At the DD-PBE0 on HSE06 geometries level, fluorine substituting for carbon (FC) in 4H-carborundum (P6₃mc) (4H polytype, charge +2, spin 1/2, on the quasi-cubic site of C, about Cs symmetry, nucleus: F with 2 Si at 1.87 to 1.90 Å, part of the defect, 2.5 Å from the atom with the most spin) (remark: this charge is never the stable one) shows an isotropic ¹⁹F hyperfine coupling constant of 1901 MHz, an axial component b of the fluorine-19 hyperfine interaction (A∥ = a_iso + 2b) of 50.3 MHz and an atomic spin population (Voronoi partitioning) of 0.119 electrons.

At the PBEsol on HSE06 geometries level, the fluorine-fluorine pair (FO–FO) in α-quartz silicon(IV) oxide (P3₂21) (charge -1, spin 1/2, about C1 symmetry, nucleus: F with 1 Si at 1.58 Å, part of the defect, 3.09 Å from the atom with the most spin) (remark: this charge is never the stable one; in a test radical the isotropic part was over 25% off the all-electron value) shows an isotropic ¹⁹F hyperfine coupling constant of 0.33 MHz and an axial component b of the fluorine-19 hyperfine interaction (A∥ = a_iso + 2b) of 0.94 MHz.

According to PBEsol on HSE06 geometries, the fluorine-oxygen pair (Fᵢ–O_N) in alpha-gallium mononitride (charge +1, spin 1/2, about C1 symmetry, nucleus: F with 1 Ga at 1.84 Å, part of the defect, 2.18 Å from the atom with the most spin) (remark: this charge is never the stable one; in a test radical the isotropic part was over 25% off the all-electron value) has an isotropic ¹⁹F hyperfine coupling constant of 244 MHz and an axial component b of the fluorine-19 hyperfine interaction (A∥ = a_iso + 2b) of 134 MHz.

At the DD-PBE0 on HSE06 geometries level, the vacancy-fluorine pair (VO–FO) in ordered Hf₀.₅Zr₀.₅O₂ (Pc) (polar orthorhombic phase, Hf and Zr in alternate (001) planes, charge 0, spin 1/2, on the O site with 2 Hf and 1 Zr at a mean 2.11 Å and the O site with 2 Hf and 2 Zr at a mean 2.19 Å, about C1 symmetry, nucleus: F with 2 Hf at 2.19 to 2.28 Å, 1 Zr at 2.31 Å and 1 O at 2.50 Å, part of the defect, 5.12 Å from the atom with the most spin) shows an isotropic ¹⁹F hyperfine coupling constant of 6.37 MHz, an axial component b of the fluorine-19 hyperfine interaction (A∥ = a_iso + 2b) of 2.43 MHz and an atomic spin population (Voronoi partitioning) of 0.006 electrons.

According to DD-PBE0 on HSE06 geometries, the fluorine-zinc pair (Fᵢ–Zn_Si) in diamond cubic elemental silicon (charge 0, spin 1/2, about Cs symmetry, nucleus: F with 1 Si at 1.65 Å and 1 Zn at 2.07 Å, part of the defect, 2.89 Å from the atom with the most spin) has an isotropic ¹⁹F hyperfine coupling constant of 47.0 MHz, an axial component b of the fluorine-19 hyperfine interaction (A∥ = a_iso + 2b) of 10.5 MHz and an atomic spin population (Voronoi partitioning) of 0.017 electrons.